Calculated properties

Rb2NiMnBr6 (space group Fm-3m, #225); r2SCAN+U+rVV10; formation energy from the elements: -1.36 eV/atom
In2NbS2 (space group R3m, #160); r2SCAN; formation energy from the elements: -0.84 eV/atom
ScW3Re2B4 (space group P4_2/mmc, #131); r2SCAN; formation energy from the elements: -0.41 eV/atom
KH3 (space group Cmcm); PBE; formation energy from the elements: -0.08 eV/atom
cobalt(IV) fluoride (space group Fdd2, #43); r2SCAN+U; formation energy from the elements: -1.65 eV/atom
K2WF7 (space group P1, #1); r2SCAN+U; formation energy from the elements: -2.97 eV/atom
ZrCo3B2 (space group P6/mmm, #191), NM calculation; r2SCAN; formation energy from the elements: -0.47 eV/atom
half-Heusler UNiSn; PBE; formation energy from the elements: -0.18 eV/atom
2H-YCuO2 (space group P6_3/mmc, #194); r2SCAN; formation energy from the elements: -2.59 eV/atom
KBePO4 (space group P31c); r2SCAN; formation energy from the elements: -2.69 eV/atom
Cu2ZnBr4 (space group I-42m, #121); HSE06; formation energy from the elements: -0.75 eV/atom
K2FeF5 (space group C2/m, #12); r2SCAN+U; formation energy from the elements: -2.92 eV/atom
Tl2PtS3 (space group P2_1/m, #11); r2SCAN; formation energy from the elements: -0.41 eV/atom
AgPd3S4 (space group Pm-3n); r2SCAN; formation energy from the elements: -0.26 eV/atom
caesium tetraiodoaluminate (space group I4_1/a, #88); r2SCAN+rVV10; formation energy from the elements: -1.14 eV/atom
CsTlCd3Te4 (space group Ima2, #46); r2SCAN+rVV10; formation energy from the elements: -0.63 eV/atom